DFT results

Within r²SCAN+rVV10, a neutral Ag vacancy in AgMgF3 in No. 62 is found to have a vacancy-induced change in total magnetic moment of 1 μ_B. A neutral Se vacancy in stannite-type CuZn2InSe4 was studied in r²SCAN+rVV10, where its vacancy-induced change in total magnetic moment equals 0.00 μ_B. Within DFT-r2SCAN, a neutral Te vacancy in LiBiGe3Te5 in No. 160 is found to have a vacancy-induced change in total magnetic moment of 0.00 μ_B. A neutral O vacancy in Gd3InO6 in Ia-3 was studied in DFT-r2SCAN, where its vacancy-induced change in total magnetic moment equals 0.00 μ_B.